molybdenum disilicide in #139, free-standing 0.59 nm thick (101) film, 6 atomic layers thick, terminated on each side by Si 0.99 Å above the next Mo plane before relaxation, ordered top-side H adsorption at 7.4×10¹⁴ atoms/cm² by r2SCAN (remark: not checked against measurements) -> adsorption energy per H atom (against ½ H2, negative if bound, without zero-point energy) -0.59 eV